Task: estimate the LAK result for CrZrN₂ [P6̄m2] (remark: doubtful).
Answer: density of states within about 0.2 eV of the Fermi energy 0.329 states/eV per atom

Q: What does DFT-r2SCAN give for Pd₄ZrSc [F4̄3m]?
A: The density of states within about 0.2 eV of the Fermi energy is 0.791 states/eV per atom.

Task: estimate the DFT-PBEsol result for Pb₃Sn₃Si₂ [P3m1].
Answer: density of states within about 0.2 eV of the Fermi energy 0.232 states/eV per atom

Q: What does DFT (LDA) give for Al₂Co [Cmmm] (P = 10 GPa)?
A: The density of states within about 0.2 eV of the Fermi energy is 0.395 states/eV per atom.

Q: What does DFT-PBEsol give for CdTaScAs [Pmmn] (in the ScTaZnAs lattice)?
A: The density of states within about 0.2 eV of the Fermi energy is 0.574 states/eV per atom.

Q: What does DFT-PBE give for cubic perovskite NbSrO₃?
A: The density of states within about 0.2 eV of the Fermi energy is 0.232 states/eV per atom.

Task: estimate the RPBE result for CdTi₂N₂ [P4mm].
Answer: density of states within about 0.2 eV of the Fermi energy 0.542 states/eV per atom

Task: estimate the DFT-PBE result for a nanosheet of NiSe (+1% in-plane biaxial strain).
Answer: density of states within about 0.2 eV of the Fermi energy 1.285 states/eV per atom, E(ε) − E(0) 0.512 meV per atom and average in-plane stress σ2D (+ tensile, − compressive) 0.381 N/m

Task: estimate the DFT (LDA) result for MnMgO₂ [P4/mmm] (remark: not the ground state).
Answer: density of states within about 0.2 eV of the Fermi energy 0.314 states/eV per atom, avg. Fermi velocity vF 3.360 10⁵ m/s, degree of spin polarisation around EF -31.99 % and highest spin magnetic moment among all atomic sites 2.799 μB

Q: What does DFT (LDA) give for SnSiGe₂ [R3m]?
A: The density of states within about 0.2 eV of the Fermi energy is 0.068 states/eV per atom.

Task: estimate the PBE+D3(BJ) result for In [I4/mmm].
Answer: density of states within about 0.2 eV of the Fermi energy 0.436 states/eV per atom and avg. Fermi velocity vF 15.17 10⁵ m/s

Q: What does DFT-PBE give for Pd₂LiSb [Fm3̄m]?
A: The density of states within about 0.2 eV of the Fermi energy is 0.419 states/eV per atom, the avg. Fermi velocity vF is 7.772 10⁵ m/s, the ħω_p (directional average) is 6.512 eV and the product of resistivity and electron mean free path, averaged over directions is 9.199 10⁻¹⁶ Ω m².